DFT results

At the DFT (PBEsol) level, WSSe in P-6m2 (P-6m2 order with 5% unlike pairs) (remark: doubtful: it includes the strain energy of another functional's geometry) shows a formation energy of -0.75 eV/atom. According to PBE+U, Rb2CdCoF6 in Cmmm has a lattice constant a of 6.178 Å, a lattice constant b of 6.194 Å and a lattice constant c of 8.644 Å. According to DFT (PBEsol), KYCd2Cl8 in Cm has a hole mass (harmonic mean over directions) of 3.687 m_e. According to r2SCAN meta-GGA, K6MnCl8 in Fm-3m has a largest spin moment on one atom of 4.547 μB.